DFT results

When Co interstitial migration in orthorhombic Si2 Ti1 in Fddd, No. 70 (cell setting with a < b < c) is calculated with r²SCAN (remark: not checked against measurements), the migration barrier (in all three dimensions) is 1.92 eV and the solution energy at the highest saddle (against bulk Co) is 2.69 eV.
We ran rev-vdW-DF2 on CHNH2* → CHNH* + H* on the Mo/N-terminated β-Mo2N(001) surface (remark: this method missed its lab check) and found that its activation barrier from the adsorbed reactant is 0.72 eV.
We ran r²SCAN+rVV10 on Ta-doped Cu(111) with 0.25 ML Ta substituted in the surface layer (remark: the added element's arrangement is assumed) and found that its d-band centre of top-layer Cu relative to the Fermi level is -3.51 eV and its d-band centre of top-layer Ta relative to the Fermi level is -0.45 eV.
When N on O's site in amorphous In-Ga oxide (In:Ga = 1:1) (charge +1, as N bonded to an O, with O bonded to Ga at 2.06 Å, In at 2.12 Å, and N bonded to Ga at 1.89 Å, Ga at 1.96 Å, In at 2.20 Å) is calculated with r²SCAN (remark: a learned potential made the glass), the O-N bond length is 1.475 Å, the highest harmonic wavenumber of the defect's atoms, with the host held is 897 cm-1, the Bader charge of that O is -0.90 e and the Bader charge of that N is -0.90 e.
When an In atom (neighbours O at 2.13, 2.17, 2.17, 2.22, 2.24 and 2.38 Å; nearest metal Zn at 2.80 Å; 3.72 Å from the defect) at an O vacancy holding one H (charge 0; as H on metal; the missing O was bonded to 3 In and 1 Zn; nearest metals Zn at 1.6 Å, In at 2.1 Å, In at 2.2 Å, In at 3.6 Å and In at 3.6 Å) in amorphous phase of In-Ga-Zn-O with 4:1:1 cation stoichiometry is calculated with r²SCAN (remark: not checked against measurements; a learned potential made the glass; this method's Ga and In couplings were 30 to 70% too small in two measured radicals; the isotropic part lacks core polarization; this form is never the stable one in HSE06), the isotropic ¹¹⁵In hyperfine coupling is 66.8 MHz, the principal ¹¹⁵In hyperfine value (smallest in size) is 64.3 MHz, the principal ¹¹⁵In hyperfine value (middle in size) is 64.6 MHz and the principal ¹¹⁵In hyperfine value (largest in size) is 71.5 MHz.
When the complex formed by Mg incorporated on the Si sublattice and a vacant C site in 4H-SiC in P63mc, No. 186 (4H polytype, charge -1, spin 1/2, on the hexagonal site of C and the quasi-cubic site of Si, about Cs symmetry, nucleus: Si with 3 C at 1.87 to 1.91 Å, 3.2 Å from the atom with the most spin, mean of 2 alike) is calculated with PBEsol on HSE06 geometries (remark: the isotropic part lacks core polarization), the isotropic ²⁹Si hyperfine coupling a is -61.5 MHz and the axial ²⁹Si hyperfine coupling b (A∥ = a + 2b) is -8.87 MHz.
We ran r²SCAN-D4/SMD//B3LYP-D4 on the aqueous cleavage of the Ga-O bond of Ga(OH)2(H2O)-OGa(OH)2(H2O) (a cluster model of Ga2O3) by NH3 (3 further explicit waters, etchant at 1 mol/L, a path on which the metal first binds the new group) (remark: this method missed its lab check; includes the metal's uptake of water; the metal may hold too few waters; forms with a further bridge, which can be much lower, were left out) and found that its Gibbs energy of the reactant complex relative to the separated reactants (25 °C) is -30.9 kJ/mol, its Gibbs energy of the first transition state relative to the separated reactants (Ga-N forms, 25 °C) is 8.9 kJ/mol, its Gibbs energy of the intermediate relative to the separated reactants (with the bond whole and a new group other than water on the metal, 25 °C) is -20.5 kJ/mol, its Gibbs energy of the second transition state relative to the separated reactants (Ga-O breaks, 25 °C) is 1.6 kJ/mol and its Gibbs energy of the product complex relative to the separated reactants (25 °C) is -13.8 kJ/mol.
We ran a collision-limit estimate on ωB97M(2)//PBE0-D3(BJ) on the gas-phase reaction Si3H8 → SiH(SiH3)2 + H (remark: not checked against measurements) and found that its log10 of an upper bound on the high-pressure rate constant in s⁻¹ (200 °C) is -23.1, its log10 of an upper bound on the high-pressure rate constant in s⁻¹ (300 °C) is -16.1 and its log10 of an upper bound on the high-pressure rate constant in s⁻¹ (400 °C) is -11.1.
We ran RPBE on cubic In1 Sb1 in F-43m, No. 216 (under [110] uniaxial tensile stress) (remark: not checked against measurements) and found that its engineering tensile strain at the peak stress is 25 %.
We ran r²SCAN on the Al adatom on Al-terminated D019 Al3Y(10-11) (lowest-energy termination, no surface reconstruction) (remark: not checked against measurements; this ideal face wouldn't be stable in equilibrium) and found that its Vineyard attempt frequency (along [010]) is 3.0 THz and its magnitude of the saddle's imaginary frequency (along [010]) is 1.8 THz.
When a C atom (bonded to 3 H and B; one of 3 alike) of intact adsorbed BMe3 on (0001) face of beta-Si3N4 bearing 6.0 NH2 and 6.0 NH species per square nanometre (coverage 0.67 × 10¹⁴ cm⁻²) is calculated with r²SCAN ΔSCF on r²SCAN+rVV10 geometries (remark: its lab check passed, but had no case like this), the core-level C 1s binding energy (from the vacuum level of the adsorbate-free surface, calibrated to one measured line) is 287.05 eV.
We ran DFT-LDA on Pca2₁ HfO2 with 6.25% Si on the cation sites ((001) thin film under 0% biaxial strain, one quasirandom Hf30Si2O64 supercell) (remark: not checked against measurements) and found that its mean static permittivity (at fixed strain) is 23.5, its static permittivity normal to the film (at fixed strain) is 25.5, its mean optical permittivity is 5.06, its static permittivity along the long axis a (at fixed strain) is 18.8, its static permittivity along b (at fixed strain) is 26.4 and its static permittivity along the polar axis c (at fixed strain) is 25.5.
When La on B's site in h-BN in P63/mmc is calculated with DD-RSH-CAM (remark: the carriers may be the host's own), the zero phonon line (electron capture at charge +1) is 5.25 eV, the relaxation energy (electron capture at charge +1) is 0.90 eV, the mean phonon energy (electron capture at charge +1) is 118 meV, the lower bound on the Huang Rhys factor (electron capture at charge +1) is 7.6, the classical barrier to nonradiative capture (electron capture at charge +1) is 5.29 eV and the emission peak if radiative (electron capture at charge +1) is 4.36 eV.
We ran scalar-relativistic Hartree-Fock on a single gas-phase pair of neutral Al and Cd atoms (vs. Ecm, classical scattering on the repulsive part of V(r), lowest state found) (remark: not checked against measurements) and found that its momentum-transfer cross section (at 100 eV) is 3.74 Å², its momentum-transfer cross section (at 300 eV) is 2.30 Å², its momentum-transfer cross section (at 1000 eV) is 1.14 Å² and its momentum-transfer cross section (at 3000 eV) is 0.544 Å².
When the C–O bond in gas-phase CO is calculated with ωB97M-V//ωB97X-D3(BJ) (remark: not checked against measurements), the bond dissociation energy at 0 K is 11.13 eV.
When substitutional Ag in Ge (overall spin moment 2 μB when the defect charge is -1, 1 μB when it is -2) is calculated with r²SCAN + one-dimensional multiphonon theory with HSE06 coupling (remark: the spin is unsure; the carrier changes its orbital on the way; other routes probably dominate; such values missed their lab check badly, and real capture can be far faster), the direct multiphonon capture cross-section at 300 K (electron capture at charge -1) is 8.4e-20 cm².
We ran r²SCAN+rVV10 on the reaction Si-C + HF → Si-F + H-C of one molecule with one Si-C bond in amorphous silicon oxycarbide with 9% C and no H (modelled as Si42C10O64) (at one 1.89 Å bond picked as typical, with the attacked Si bonded to 3 O and 1 C, and the leaving C to 4 Si at angles of 107°, 114° and 117° to the bond) (remark: not checked against measurements; the glass is a bond-switching model) and found that its energy of the molecule beside the bond before it reacts (relative to the free gas and the empty glass) is -0.45 eV.
When gaseous NbF2Cl2 (name: dichlorodifluoroniobium) is calculated with ωB97M-V//ωB97X-D3(BJ) (remark: a ground state's spin is unsure), the change in the anion's energy on relaxing from the neutral's geometry is -0.65 eV.
When O⁻ formation via the gas-phase ion-pair process MnO + e → O⁻ + Mn⁺ + e is calculated with CCSD(T)//ωB97X-D3(BJ) (remark: not checked against measurements; some of this molecule's thresholds have a large triples correction), the thermochemical threshold energy at 0 K is 9.71 eV.
We ran r²SCAN on an B interstitial at the Σ11 (113)/[1-10] symmetric tilt GB in CoSi2 (fluorite structure) (one solute per 0.94 nm² of boundary area) (remark: not checked against measurements; the host has moments that may be an artifact; the fracture surfaces are metastable) and found that its Rice-Wang change in the work of separation per solute atom (negative if embrittling) (solute at its most stable site on either fracture surface) is -0.50 eV, its change in the work of separation per area (solute at its most stable site on either fracture surface) is -0.09 J/m² and its free-surface segregation energy from an interstitial site in bulk CoSi2 (negative if bound) (solute at its most stable site on either fracture surface) is -2.07 eV.
We ran scalar-relativistic r²SCAN on an isolated pair of neutral Si and Tl atoms (lowest electronic state found, relative to the separate atoms) (remark: not checked against measurements) and found that its interaction energy (0.6 Å apart) is 930.9 eV, its interaction energy (0.7 Å apart) is 560.6 eV, its interaction energy (0.8 Å apart) is 348.1 eV and its interaction energy (0.9 Å apart) is 217.2 eV.
When YF2(H2O)-OY(OH)2(H2O) (Y2O3 cluster model) + F⁻ at TS1 of aqueous Y-O bond cleavage (3 further explicit waters, etchant at 1 mol/L, a path on which the metal first binds the new group; at this point: Y-F forms) is calculated with ωB97M-V/SMD//B3LYP-D4, the Y-O Wiberg bond order (bond to the leaving group) is 0.41, the intrinsic atomic orbital charge on the central Y is 1.46 e, the intrinsic atomic orbital charge on the leaving O is -0.86 e and the Y-F Wiberg bond order (forming bond) is 0.11.
We ran r²SCAN+rVV10 on a shorted BaTiO3 FeCAP (P4mm phase, (001) orientation) with NiO2-terminated LaNiO3(001) on both sides (17 cation planes thick, ending in BaO, cubic perovskite LaNiO3 strained to fit the film, abrupt single-domain model, planes counted from the interface that the polarization points away from) (remark: not checked against measurements) and found that its out-of-plane polar cation-anion offset in cation plane 1 is 0.04 Å, its out-of-plane polar cation-anion offset in cation plane 2 is 0.07 Å, its out-of-plane polar cation-anion offset in cation plane 3 is 0.07 Å, its out-of-plane polar cation-anion offset in cation plane 4 is 0.09 Å, its out-of-plane polar cation-anion offset in cation plane 5 is 0.07 Å and its out-of-plane polar cation-anion offset in cation plane 6 is 0.09 Å.
When off-center B on Si's site in cubic Ru1 Si1 in Pm-3m, No. 221 is calculated with PBEsol + defect scattering theory (remark: not checked against measurements), the residual resistivity in the dilute limit is 2.35 μΩ cm per at.%.